formula  symmetry  case  method  remark  result  experiment
AuGaS<sub>2</sub>  R-3m, No. 166  (11-20) surface plane, 3.6 Å thick film  r²SCAN+D3(BJ)  -  ionization energy 6.39 eV  -
Rb<sub>2</sub>AgFeF<sub>6</sub>  Fm-3m, No. 225  Mg dopant on an Ag site, 1 out of 4  mBEEF  not the ground state; doubtful: it includes the strain energy of another functional's geometry  substitution energy -4.65 eV  -
Mg3Ag4Al  R-3m  neutral Ag vacancy (14-fold site), 32-atom cell  SOGGA  -  density of states within about 0.4 eV of the Fermi level 0.286 states/eV per atom  -
Ca<sub>5</sub>Sn<sub>2</sub>Sb  I4/mcm, No. 140  neutral Sn-on-Ca antisite (9-fold site), 32-atom simulation cell, with respect to the elemental phases  SevenNet-0 (machine-learned potential)  -  formation energy 0.69 eV  -
Mg<sub>2</sub>GeSi<sub>2</sub>O<sub>8</sub>  C2/m, No. 12  (001) surface plane, 7.6 Å thick film  HSE06  -  electron affinity 3.92 eV  -
RuPt<sub>2</sub>CuAl<sub>2</sub>  P-4m2, No. 115  neutral interstitial Cu, 24-atom simulation cell, with respect to the elemental phases  LDA  doubtful: it includes the strain energy of another functional's geometry  formation energy -1.39 eV  -
Ga<sub>6</sub>AlAsSb<sub>6</sub>  R3m, No. 160  neutral Al-on-Sb antisite (site 5 of 6), 42-atom supercell  PBEsol  -  mean outward shift of the defect site's first shell of neighbours -0.129 Å; largest shift of a host atom 0.136 Å  -
Sr<sub>5</sub>O<sub>4</sub>  I4/m, No. 87  -  HISS+SOC  -  calculated band gap 0.76 eV  -
Co7Ag3  Amm2  -  PET-OMat-S (machine-learned potential)  -  shear modulus (Hill average) 35.79 GPa; Young's modulus (Hill average) 97.96 GPa; Poisson's ratio (Hill average) 0.368; longitudinal speed of sound in a polycrystal 4.310 km/s; transverse speed of sound in a polycrystal 1.967 km/s; elastic Debye temperature 279.2 K  -
NbVMn<sub>2</sub>  P4/mmm, No. 123  -  r2SCAN  -  lowest optical phonon at the zone centre (negative if imaginary) 149.1 cm⁻¹  -
Mn2PtNi9  Cmmm  -  HSE03  -  density of states within about 0.4 eV of the Fermi level 0.329 states/eV per atom; spin polarisation near the Fermi level -36.81 %; largest spin moment on one atom 3.953 μB  -
Ag2SnTe3  Cc  Sb substituting for Te (site 3 of 3), 16.7% Sb  HSE06  -  calculated widest gap near the Fermi level 0.241 eV; calculated gap between filled and empty levels 0.000 eV  undoped Ag2SnTe3 (phase not stated): band gap = 0.08 eV (electrical)
B<sub>6</sub>P<sub>5</sub>N  P-62m, No. 189  -  PET-OMat-S (machine-learned potential)  doubtful: it includes the strain energy of another functional's geometry  energy of mixing from BN and BP in the P63/mmc structure 155.8 meV/atom  -
Cs2LiAlCl6  P-3m1  -  BLYP  doubtful: it includes the strain energy of another functional's geometry  formation energy -2.02 eV/atom  -
RuH  Fm-3m  (110) surface, 7.0 Å film  r2SCAN  -  density of states within about 0.2 eV of the Fermi level 0.849 states/eV per atom  -
HfZr<sub>2</sub>N  Cmc2<sub>1</sub>, No. 36  (100) surface plane, 8.0 Å thick film  r²SCAN+SOC  -  calculated band gap 0.00 eV  -